Relaxed structures from a DFT study of these cases:
- an O vacancy with added NH near the interface of monoclinic HfO2(001) on amorphous SiO2
- an O vacancy near the interface of monoclinic HfO2(001) on amorphous SiO2

They can include metastable forms and reference structures, such as a clean host or a free molecule. Learned potentials proposed many of the starting structures, and made any amorphous part.

A periodic cell (HHf50NO177Si39, charge -2), relaxed in HSE06:
268
Lattice="11.4649 0 0 0.1224 11.5557 0 0 0 26.6217" pbc="T T T"
O 10.506 1.868 0.125
O 0.546 4.11 0.065
O 2.877 8.665 0.112
O 7.948 8.852 0.11
O 3.461 11.343 0.097
O 1.16 6.769 0.2
O 6.18 4.171 0.303
O 2.781 2.32 0.517
O 9.661 5.329 0.535
O 0.593 9.348 0.526
O 7.465 0.292 0.615
Hf 5.7 11.434 0.695
O 5.436 7.043 0.807
Hf 3.524 6.809 1.013
Hf 10.004 9.048 0.998
Hf 0.792 2.262 1.249
Hf 7.77 4.519 1.257
Hf 9.128 0.82 1.428
Hf 4.749 3.22 1.401
Hf 0.143 5.619 1.605
Hf 2.42 10.13 1.579
Hf 6.825 8.019 1.695
O 1.212 0.351 1.791
O 8.334 2.722 1.814
O 3.625 4.908 1.756
O 5.868 9.767 1.889
O 10.642 7.386 2.007
O 5.485 1.472 2.349
O 10.141 10.722 2.407
O 7.757 6.198 2.462
O 0.926 3.81 2.554
O 3.304 8.399 2.58
O 8.629 8.702 2.72
O 10.836 1.775 2.755
O 6.318 4.046 2.819
O 1.726 6.315 2.789
O 3.875 10.997 2.789
O 3.573 2.887 3.241
O 10.354 5.156 3.239
O 8.157 0.595 3.283
O 1.264 9.776 3.284
O 5.924 7.633 3.511
Hf 0.232 0.04 3.686
Hf 7.167 2.332 3.705
Hf 2.64 4.652 3.711
Hf 9.513 7.012 3.733
Hf 4.859 9.393 3.771
Hf 3.986 1.086 4.055
Hf 8.686 10.337 4.125
Hf 10.88 3.386 4.186
Hf 6.341 5.724 4.192
Hf 1.788 7.968 4.158
O 1.955 0.817 4.421
O 4.341 5.451 4.443
O 8.877 3.067 4.511
O 6.674 10.086 4.455
O 11.246 7.607 4.562
O 5.883 1.365 5.026
O 1.333 3.674 5.103
O 8.245 5.978 5.115
O 10.572 10.595 5.058
O 3.661 8.302 5.153
O 11.181 1.507 5.358
O 6.633 3.824 5.371
O 2.083 6.114 5.385
O 8.977 8.439 5.363
O 4.404 10.768 5.358
O 3.618 2.057 5.913
O 1.387 9 5.94
O 8.308 11.346 5.922
O 10.516 4.418 5.953
O 5.976 6.62 6.045
Hf 1.617 1.766 6.322
Hf 6.307 11.01 6.318
Hf 8.502 4.082 6.369
Hf 3.942 6.401 6.373
Hf 10.867 8.668 6.371
Hf 5.34 2.801 6.731
Hf 9.927 0.455 6.765
Hf 0.796 5.086 6.81
Hf 7.713 7.402 6.809
Hf 3.126 9.706 6.776
O 4.351 4.558 7.072
O 6.738 9.18 7.086
O 2.163 11.49 7.071
O 9 2.277 7.15
O 11.333 6.883 7.214
O 6.234 1.091 7.647
O 1.678 3.371 7.702
O 4.019 8 7.731
O 10.901 10.31 7.661
O 8.588 5.686 7.763
O 4.816 10.565 7.946
O 0.129 1.306 7.988
O 7.035 3.66 7.969
O 2.463 5.947 7.998
O 9.376 8.229 8.016
O 8.824 0.111 8.521
O 4.347 2.51 8.548
O 2.066 9.372 8.543
O 11.172 4.711 8.602
O 6.711 7.117 8.645
Hf 7.905 1.915 8.947
Hf 3.349 4.262 8.975
Hf 5.674 8.87 8.964
Hf 1.162 11.181 8.973
Hf 10.258 6.532 9.057
Hf 4.743 0.662 9.321
Hf 0.203 2.897 9.428
Hf 7.119 5.265 9.429
Hf 9.399 9.872 9.395
Hf 2.517 7.583 9.453
O 2.77 0.367 9.676
O 5.112 5.057 9.721
O 7.387 9.572 9.754
O 9.647 2.431 9.897
O 0.551 7.091 9.885
O 11.297 10.149 10.202
O 6.611 0.917 10.263
O 2.036 3.294 10.28
O 4.459 7.812 10.303
O 9.006 5.416 10.403
O 7.343 3.396 10.513
O 0.53 1.045 10.629
O 2.861 5.678 10.599
O 5.107 10.32 10.586
O 9.745 7.923 10.677
O 4.332 1.676 11.07
O 2.116 8.7 11.124
O 9.022 10.964 11.139
O 11.245 3.888 11.247
O 6.757 6.262 11.407
Hf 4.736 6.087 11.537
H 2.194 10.783 11.53
Hf 9.206 3.652 11.561
Hf 0.144 8.22 11.695
Hf 7.073 10.444 11.662
Hf 2.496 1.077 11.782
Hf 6.066 2.302 11.887
Hf 10.831 11.518 11.865
Hf 1.566 4.588 11.989
Hf 3.739 9.676 11.989
O 5.073 4.167 12.258
Hf 8.469 7.033 12.348
O 7.823 8.824 12.382
O 1.437 6.792 12.573
O 11.08 9.799 12.725
O 7.147 0.623 12.832
O 2.626 3.015 12.828
O 9.679 1.48 12.895
O 3.933 7.736 12.927
O 7.745 3.011 12.996
O 9.345 4.946 13.084
N 3.648 11.442 13.115
O 0.8 0.564 13.224
O 3.324 5.382 13.204
O 10.505 7.043 13.158
O 5.62 9.977 13.198
Si 4.077 3.539 13.479
Si 2.716 6.853 13.545
Si 8.23 1.585 13.601
O 5.024 2.22 13.588
O 0.471 4.713 13.643
Si 10.608 5.548 13.91
Si 4.858 11.008 14.225
O 8.035 6.919 14.331
O 1.665 9.616 14.262
Si 0.997 11.134 14.485
O 3.953 3.951 15.035
O 2.293 7.226 15.065
O 5.75 0.285 15.184
O 8.044 1.491 15.208
O 10.971 10.924 15.158
O 10.412 5.374 15.519
Si 1.522 8.573 15.518
O 8.905 9.13 15.531
O 4.139 10.173 15.46
O 1.828 0.158 15.677
Si 8.177 7.666 15.721
O 11.404 8.409 15.76
Si 10.365 9.652 15.961
Si 6.656 1.259 16.053
O 5.915 2.66 16.398
Si 4.524 3.479 16.44
O 6.725 7.84 16.394
Si 2.972 10.686 16.43
O 2.156 9.318 16.82
O 8.983 6.892 16.935
Si 10.2 5.846 17.035
O 3.365 2.601 17.157
O 4.764 4.88 17.201
O 7.018 0.602 17.5
O 10.307 10.073 17.51
O 0.072 6.563 17.608
O 4.516 7.538 17.632
O 3.48 11.522 17.716
Si 5.99 8.214 17.756
O 6.105 9.8 17.922
Si 4.105 6.034 18.09
Si 2.984 1.467 18.217
O 9.936 4.666 18.167
O 2.515 5.913 18.176
O 1.411 1.531 18.577
Si 6.91 11.01 18.614
Si 1.104 6.324 18.809
Si 9.986 10.473 19.018
O 6.596 7.62 19.159
O 8.375 10.6 19.214
O 10.618 0.297 19.374
O 3.897 1.731 19.523
O 4.745 5.781 19.549
Si 10.616 4.316 19.621
Si 0.289 1.379 19.731
O 0.546 5.125 19.733
O 1.234 7.654 19.695
O 10.944 2.762 19.846
O 5.936 11.443 19.834
O 10.637 9.341 19.993
Si 6.07 6.464 20.144
O 7.282 5.427 20.338
O 1.729 10.083 20.425
Si 0.636 8.881 20.523
Si 4.732 0.828 20.563
O 9.698 4.76 20.881
O 1.075 0.965 21.112
O 3.593 0.017 21.428
O 5.662 1.804 21.437
Si 8.255 4.964 21.538
Si 2.122 11.232 21.509
O 5.559 6.921 21.625
O 5.192 4.279 22.045
O 7.678 3.546 22.124
O 0.507 8.474 22.089
Si 6.156 3.016 22.349
Si 5.047 5.776 22.652
O 8.27 6.132 22.688
O 1.693 10.629 22.973
O 3.551 5.923 23.171
Si 0.737 9.362 23.417
O 6.003 2.441 23.861
O 6.008 5.855 23.947
Si 7.415 6.611 24.003
O 10.777 9.857 23.963
O 7.162 8.183 24.244
O 10.122 0.737 24.355
O 11.25 3.005 24.437
O 1.717 4.696 24.363
O 8.283 10.436 24.502
O 3.501 1.451 24.596
Si 3.217 5.207 24.598
O 1.348 8.467 24.611
O 10.731 5.525 24.768
Si 9.804 10.799 24.82
Si 4.782 2.44 24.898
O 4.142 3.911 24.916
Si 0.346 4.38 25.083
Si 11.098 1.635 25.232
O 8.183 6.048 25.311
Si 7.286 9.427 25.302
O 1.126 1.076 25.683
O 5.956 10.209 25.718
O 3.437 6.219 25.771
Si 9.716 6.246 25.793
Si 2.758 1.11 25.999
O 10.158 7.756 26.01
Si 1.38 8.254 26.21
O 5.206 1.853 26.361
O 9.974 10.791 26.431

A periodic cell (HHf50NO177Si39, charge -2), relaxed in HSE06:
268
Lattice="11.4649 0 0 0.1224 11.5557 0 0 0 26.6217" pbc="T T T"
O 10.496 1.886 0.129
O 0.548 4.118 0.072
O 2.885 8.674 0.131
O 7.951 8.858 0.109
O 3.459 11.349 0.105
O 1.162 6.78 0.202
O 6.19 4.178 0.304
O 2.788 2.324 0.541
O 9.669 5.347 0.538
O 7.476 0.298 0.619
O 0.601 9.356 0.551
Hf 5.71 11.449 0.687
O 5.439 7.046 0.829
Hf 3.525 6.817 1.031
Hf 10.008 9.063 1.005
Hf 0.788 2.271 1.255
Hf 7.777 4.535 1.261
Hf 9.135 0.835 1.437
Hf 4.76 3.235 1.403
Hf 0.149 5.63 1.61
Hf 2.425 10.146 1.595
Hf 6.829 8.037 1.699
O 1.2 0.353 1.788
O 8.337 2.736 1.814
O 3.624 4.912 1.757
O 5.865 9.783 1.884
O 10.648 7.401 2.008
O 5.492 1.484 2.34
O 10.152 10.737 2.42
O 7.766 6.218 2.466
O 0.941 3.82 2.562
O 3.312 8.414 2.596
O 10.833 1.795 2.748
O 8.635 8.722 2.722
O 6.33 4.07 2.822
O 1.736 6.332 2.788
O 3.879 11.022 2.796
O 10.365 5.175 3.242
O 8.167 0.616 3.291
O 3.64 2.935 3.288
O 1.295 9.808 3.333
O 5.942 7.663 3.522
Hf 0.246 0.07 3.702
Hf 7.177 2.356 3.708
Hf 2.653 4.67 3.722
Hf 9.516 7.028 3.733
Hf 4.866 9.417 3.771
Hf 3.997 1.106 4.062
Hf 8.698 10.355 4.133
Hf 10.895 3.399 4.19
Hf 6.348 5.749 4.197
Hf 1.79 7.971 4.168
O 1.96 0.939 4.357
O 4.349 5.509 4.433
O 8.881 3.105 4.507
O 6.681 10.111 4.453
O 11.243 7.627 4.562
O 5.899 1.395 5.027
O 1.345 3.688 5.113
O 8.255 6.002 5.122
O 10.586 10.606 5.077
O 3.674 8.335 5.167
O 11.167 1.532 5.331
O 6.638 3.859 5.38
O 2.092 6.124 5.382
O 8.982 8.459 5.369
O 4.405 10.799 5.351
O 8.314 11.368 5.924
O 3.64 2.01 5.989
O 10.529 4.436 5.959
O 1.402 8.891 5.991
O 5.988 6.651 6.058
Hf 1.624 1.773 6.326
Hf 6.313 11.043 6.309
Hf 8.516 4.114 6.369
Hf 3.947 6.451 6.374
Hf 10.874 8.687 6.379
Hf 5.353 2.849 6.742
Hf 9.932 0.489 6.759
Hf 0.807 5.108 6.815
Hf 7.729 7.43 6.813
Hf 3.112 9.745 6.76
O 1.908 11.371 6.796
O 4.328 4.593 7.04
O 8.976 2.293 7.133
O 6.779 9.219 7.1
O 11.328 6.903 7.232
O 6.219 1.115 7.644
O 1.695 3.408 7.7
O 10.894 10.332 7.698
O 8.607 5.725 7.774
O 4.041 8.02 7.768
O 0.099 1.374 7.925
O 4.834 10.566 7.914
O 7.06 3.711 7.973
O 2.462 6.013 8.002
O 9.394 8.26 8.038
O 8.835 0.146 8.54
O 4.5 2.659 8.633
O 11.181 4.758 8.612
O 2.109 9.439 8.565
O 6.728 7.159 8.655
Hf 7.892 1.946 8.949
Hf 1.149 11.245 8.895
O 2.732 0.63 8.994
Hf 3.363 4.329 8.97
Hf 5.713 8.922 8.954
Hf 10.287 6.569 9.069
Hf 4.661 0.7 9.246
Hf 0.232 2.922 9.417
Hf 7.137 5.306 9.422
Hf 9.447 9.908 9.405
Hf 2.551 7.642 9.454
O 5.127 5.153 9.726
O 7.443 9.585 9.785
O 9.62 2.485 9.899
O 0.588 7.158 9.933
O 2.01 3.475 10.247
O 6.602 0.99 10.271
O 11.333 10.185 10.265
O 8.999 5.473 10.42
O 4.484 7.914 10.364
O 0.513 1.097 10.505
O 7.302 3.441 10.54
O 2.901 5.786 10.599
O 5.172 10.38 10.566
O 9.809 7.982 10.701
O 4.238 1.558 11.044
O 2.14 8.84 11.146
O 11.203 3.925 11.239
O 9.079 11.029 11.17
H 2.713 11.142 11.254
O 6.767 6.334 11.426
Hf 4.764 6.132 11.54
Hf 9.168 3.679 11.571
Hf 0.192 8.329 11.713
Hf 7.146 10.459 11.668
Hf 10.767 0.152 11.788
Hf 5.994 2.287 11.837
Hf 1.492 4.705 11.912
Hf 3.842 9.638 11.934
O 5.076 4.165 12.262
Hf 8.498 7.064 12.346
Hf 2.819 1.139 12.448
O 7.984 8.895 12.419
O 1.462 6.854 12.538
O 7.092 0.668 12.826
O 9.636 1.607 12.849
O 11.332 10.034 12.813
O 2.489 3.192 12.878
O 7.62 3.046 13.028
O 3.942 7.74 12.967
O 9.345 4.989 13.081
O 0.886 0.548 13.213
O 3.345 5.407 13.191
O 10.521 7.115 13.176
O 5.753 9.842 13.225
O 4.583 2.124 13.426
N 3.708 11.151 13.355
Si 3.979 3.695 13.451
Si 8.184 1.634 13.587
O 0.47 4.802 13.623
Si 2.709 6.868 13.563
Si 10.601 5.603 13.917
O 1.635 9.292 14.218
Si 0.845 10.803 14.241
O 8.016 6.898 14.319
Si 4.966 10.7 14.372
O 4.137 4.024 15.019
O 2.244 7.023 15.109
O 10.901 10.782 15.131
O 5.778 0.176 15.197
O 8.041 1.453 15.191
O 10.404 5.377 15.521
O 1.871 11.386 15.478
Si 1.45 8.367 15.552
O 8.834 9.073 15.596
O 4.218 9.924 15.608
Si 8.123 7.602 15.734
O 11.321 8.277 15.779
Si 10.317 9.554 15.989
Si 6.681 1.164 16.066
O 5.906 2.551 16.383
Si 4.531 3.401 16.43
O 6.658 7.762 16.379
Si 2.891 10.497 16.355
O 2.104 9.132 16.821
O 8.917 6.816 16.95
O 3.318 2.473 16.982
Si 10.167 5.809 17.047
O 4.724 4.721 17.33
O 7.064 0.513 17.5
O 10.308 9.98 17.535
O 4.481 7.433 17.628
O 3.331 11.419 17.613
O 11.492 6.527 17.651
Si 5.938 8.147 17.748
O 6.088 9.735 17.924
Si 2.918 1.379 18.093
Si 4.066 5.944 18.133
O 9.911 4.609 18.157
O 2.474 5.833 18.189
O 1.363 1.522 18.511
Si 6.914 10.93 18.621
Si 1.075 6.265 18.837
Si 9.981 10.4 19.033
O 6.558 7.573 19.15
O 8.368 10.51 19.232
O 10.602 0.238 19.351
O 3.884 1.643 19.367
Si 10.579 4.26 19.616
O 4.69 5.764 19.608
Si 0.263 1.337 19.684
O 0.512 5.06 19.748
O 1.229 7.586 19.732
O 10.895 2.703 19.826
O 5.94 11.411 19.82
O 10.639 9.287 20.023
Si 6.037 6.441 20.162
O 7.248 5.4 20.34
O 1.732 10.034 20.413
Si 4.706 0.816 20.48
Si 0.642 8.831 20.542
O 9.661 4.712 20.871
O 1.069 0.932 21.053
O 5.593 1.853 21.33
O 3.58 0.019 21.369
Si 8.225 4.933 21.535
Si 2.117 11.209 21.471
O 5.561 6.928 21.643
O 7.638 3.516 22.111
O 5.166 4.294 22.059
O 0.526 8.45 22.115
Si 6.107 3.005 22.31
Si 5.04 5.788 22.675
O 8.257 6.104 22.683
O 1.701 10.63 22.948
O 3.547 5.948 23.194
Si 0.751 9.368 23.422
O 5.948 2.382 23.801
O 6.008 5.861 23.964
Si 7.42 6.609 24.002
O 10.79 9.872 23.958
O 7.176 8.185 24.238
O 10.126 0.747 24.357
O 11.244 3.019 24.442
O 1.726 4.69 24.375
O 8.296 10.438 24.501
O 3.471 1.457 24.605
Si 3.222 5.211 24.613
O 1.364 8.495 24.63
O 10.747 5.544 24.773
Si 9.815 10.806 24.822
Si 4.766 2.431 24.881
O 4.158 3.915 24.906
Si 0.35 4.389 25.09
Si 11.092 1.65 25.24
O 8.197 6.055 25.308
Si 7.295 9.43 25.297
O 1.118 1.097 25.705
O 5.966 10.217 25.711
O 3.443 6.213 25.793
Si 9.727 6.263 25.796
Si 2.752 1.119 26.018
O 10.164 7.775 26.011
Si 1.388 8.269 26.227
O 5.21 1.859 26.344
O 9.987 10.798 26.432

A periodic cell (HHf50NO177Si39, charge +5, net moment 1 μB), relaxed in HSE06:
268
Lattice="11.4649 0 0 0.1224 11.5557 0 0 0 26.6217" pbc="T T T"
O 0.538 4.068 0.033
O 10.488 1.823 0.091
O 2.89 8.628 0.092
O 7.942 8.833 0.099
O 3.439 11.306 0.109
O 1.203 6.73 0.213
O 6.112 4.127 0.303
O 2.787 2.275 0.518
O 9.637 5.275 0.535
O 0.599 9.293 0.5
O 7.445 0.237 0.636
Hf 5.684 11.373 0.595
O 5.48 6.972 0.762
Hf 3.563 6.757 0.868
Hf 10.003 8.998 0.927
Hf 0.782 2.22 1.18
Hf 7.732 4.481 1.201
Hf 4.688 3.167 1.35
Hf 9.126 0.774 1.368
Hf 0.123 5.575 1.537
Hf 2.394 10.077 1.535
Hf 6.82 8.002 1.641
O 1.185 0.294 1.802
O 8.278 2.674 1.81
O 3.583 4.892 1.767
O 5.807 9.714 1.884
O 10.632 7.347 2.018
O 5.451 1.456 2.39
O 10.123 10.683 2.421
O 0.891 3.765 2.531
O 7.742 6.157 2.457
O 3.264 8.335 2.593
O 10.812 1.737 2.73
O 8.605 8.662 2.718
O 6.291 4.026 2.815
O 3.816 10.938 2.828
O 1.624 6.256 2.857
O 3.494 2.817 3.231
O 10.312 5.097 3.229
O 8.137 0.54 3.29
O 1.224 9.705 3.295
O 5.886 7.566 3.498
Hf 7.113 2.261 3.616
Hf 2.598 4.596 3.642
Hf 0.313 11.521 3.612
Hf 9.482 6.941 3.654
Hf 4.811 9.314 3.718
Hf 3.948 1.032 4.001
Hf 10.835 3.332 4.099
Hf 6.302 5.675 4.116
Hf 1.75 7.905 4.109
Hf 8.656 10.285 4.063
O 1.916 0.737 4.456
O 8.83 3.021 4.505
O 4.303 5.37 4.487
O 6.64 10.023 4.461
O 11.207 7.539 4.598
O 5.833 1.269 5.06
O 1.269 3.587 5.115
O 8.183 5.898 5.119
O 10.53 10.502 5.095
O 3.624 8.195 5.202
O 11.117 1.432 5.339
O 6.558 3.731 5.377
O 2.036 6.027 5.428
O 8.916 8.349 5.381
O 4.345 10.649 5.397
O 3.57 2.013 5.929
O 8.268 11.279 5.946
O 10.466 4.373 5.956
O 1.362 8.927 6.009
O 5.944 6.556 6.073
Hf 1.571 1.699 6.233
Hf 6.271 10.952 6.242
Hf 8.451 4.043 6.264
Hf 3.928 6.326 6.306
Hf 10.833 8.603 6.297
Hf 9.89 0.401 6.676
Hf 5.308 2.697 6.671
Hf 0.731 5.033 6.718
Hf 7.682 7.328 6.734
Hf 3.111 9.607 6.756
O 8.962 2.231 7.145
O 6.666 9.092 7.112
O 2.126 11.387 7.128
O 4.329 4.476 7.155
O 11.284 6.825 7.265
O 6.191 1.022 7.701
O 1.602 3.35 7.741
O 10.886 10.251 7.728
O 8.536 5.657 7.782
O 3.995 7.908 7.845
O 0.085 1.262 7.954
O 6.984 3.615 7.973
O 2.425 5.902 8.022
O 9.331 8.195 8.042
O 4.753 10.497 7.984
O 8.849 0.091 8.537
O 4.232 2.345 8.586
O 11.111 4.694 8.658
O 2.043 9.238 8.745
Hf 7.879 1.862 8.829
O 6.626 7.029 8.752
Hf 3.277 4.109 8.867
Hf 5.686 8.809 8.892
Hf 1.06 11.049 8.852
Hf 10.181 6.483 8.99
Hf 4.672 0.529 9.293
Hf 0.06 2.85 9.311
Hf 9.409 9.836 9.307
Hf 7.034 5.165 9.362
Hf 2.501 7.372 9.379
O 7.419 9.675 9.654
O 2.678 0.183 9.771
O 9.57 2.425 9.9
O 5.021 4.808 9.869
O 0.487 7.187 9.987
O 6.541 0.84 10.301
O 1.981 2.99 10.331
O 8.854 5.387 10.403
O 11.281 10.03 10.393
O 0.38 0.954 10.521
O 7.267 3.283 10.525
O 2.689 5.452 10.574
O 4.301 7.656 10.6
O 5.173 10.141 10.598
O 9.521 7.894 10.769
O 9.03 11.014 11.115
O 4.284 1.457 11.199
O 11.209 3.755 11.277
Hf 2.276 1.295 11.411
Hf 7.133 10.703 11.447
Hf 9.161 3.678 11.543
O 2.237 9.832 11.496
Hf 4.598 5.705 11.63
O 6.572 6.063 11.618
Hf 11.351 8.232 11.681
Hf 6.114 2.251 11.837
Hf 10.6 0.134 11.876
Hf 1.528 4.429 11.986
O 7.039 8.695 12.131
Hf 5.073 8.85 12.223
N 3.06 10.244 12.157
Hf 8.287 6.954 12.319
O 1.68 7.577 12.413
O 4.887 3.796 12.56
O 10.671 9.849 12.821
O 7.263 0.772 12.87
O 9.69 1.685 12.899
O 2.488 2.803 12.906
O 0.92 0.474 13.016
O 7.646 3.143 13.027
O 9.314 5.102 13.004
O 3.013 5.449 13.121
O 5.599 10.612 13.128
O 10.431 7.229 13.197
O 4.197 7.498 13.313
O 0.484 5.161 13.437
Si 2.646 6.98 13.572
H 10.189 9.652 13.637
O 4.78 1.571 13.694
Si 8.267 1.8 13.717
Si 3.934 3.002 13.655
Si 10.536 5.723 13.912
O 8.029 7.166 14.248
O 1.603 9.852 14.263
Si 5.136 0.071 14.357
Si 0.95 11.339 14.511
O 2.176 7.419 15.046
O 10.886 11.164 15.049
O 3.796 3.565 15.093
O 3.998 10.971 15.053
O 8.199 1.792 15.317
O 9.084 9.265 15.364
O 6.243 0.281 15.459
O 10.41 5.386 15.466
Si 1.615 8.846 15.581
O 1.685 0.501 15.662
Si 8.291 7.839 15.703
O 11.546 8.82 16.035
Si 10.378 9.947 16.07
Si 6.904 1.481 16.334
Si 3.014 11.158 16.335
O 5.954 2.795 16.383
O 6.869 8.048 16.378
Si 4.572 3.657 16.529
O 4.769 5.233 16.72
O 2.499 9.651 16.672
O 9.158 7.042 16.816
Si 10.314 5.922 17.024
O 0.25 6.597 17.436
O 3.549 0.406 17.529
O 10.102 10.497 17.511
O 3.533 3.034 17.566
O 4.665 7.783 17.583
O 7.188 0.896 17.79
Si 6.157 8.405 17.789
Si 4.257 6.24 17.904
O 6.371 9.993 17.878
O 2.68 6.114 18.096
O 10.023 4.805 18.175
Si 3.118 1.728 18.415
O 1.542 1.629 18.672
Si 1.242 6.461 18.719
Si 7.019 11.161 18.794
Si 10.032 10.691 19.131
O 5.056 5.72 19.193
O 6.727 7.737 19.153
O 10.731 0.461 19.468
O 1.318 7.835 19.533
O 8.449 10.789 19.454
Si 10.744 4.465 19.646
O 3.997 1.769 19.734
O 0.667 5.294 19.661
Si 0.414 1.524 19.848
O 11.105 2.923 19.873
O 10.741 9.45 19.874
O 5.892 11.388 19.905
Si 6.205 6.475 20.037
O 7.434 5.491 20.31
Si 0.722 8.99 20.469
O 1.796 10.21 20.453
Si 4.808 0.811 20.75
O 9.831 4.883 20.904
O 1.181 1.079 21.219
O 5.866 1.708 21.547
Si 8.366 5.016 21.543
O 5.491 6.841 21.451
O 3.652 0.043 21.606
Si 2.171 11.298 21.61
O 5.269 4.202 21.947
O 0.546 8.513 22.011
O 7.788 3.594 22.126
Si 6.287 3.014 22.368
Si 5.054 5.703 22.519
O 8.331 6.165 22.708
O 1.67 10.644 23.03
O 3.556 5.796 23.056
Si 0.741 9.334 23.389
O 5.997 5.832 23.83
O 6.078 2.507 23.909
Si 7.401 6.572 23.978
O 10.768 9.764 23.978
O 7.15 8.139 24.241
O 10.147 0.673 24.32
O 1.701 4.694 24.336
O 11.255 2.962 24.396
Si 3.224 5.15 24.502
O 8.276 10.415 24.499
O 3.541 1.396 24.582
O 1.35 8.403 24.575
O 10.694 5.469 24.756
Si 9.809 10.749 24.788
Si 4.811 2.416 24.874
O 4.107 3.856 24.94
Si 0.336 4.341 25.033
Si 11.096 1.597 25.184
O 8.12 5.993 25.33
Si 7.287 9.385 25.257
O 1.129 1.079 25.709
O 3.468 6.198 25.662
O 5.944 10.15 25.694
Si 9.668 6.172 25.766
Si 2.772 1.076 25.967
O 10.141 7.673 26.03
Si 1.394 8.205 26.163
O 5.203 1.796 26.36
O 9.963 10.757 26.424
